Within HSE06 hybrid DFT, aluminum incorporated on the silicon sublattice neighboring a carbon self-interstitial in 4H-carborundum (4H polytype, charge 0, spin 1/2, on the quasi-cubic site of Si, about Cs symmetry, nucleus: C with 3 Si at 1.85 to 1.86 Å and 1 Al at 1.94 Å, 2.84 Å from the atom with the most spin, mean of 2 alike) is found to have a carbon-13 contact hyperfine coupling of 12.1 MHz, a ¹³C anisotropic hyperfine parameter b (A∥ = a + 2b) of 1.32 MHz, a Voronoi spin population of the atom of 0.012 electrons, a s-orbital spin population in the atom's PAW sphere of 0.002 electrons and a p-projected spin magnetization within the atom's PAW sphere of 0.005 electrons.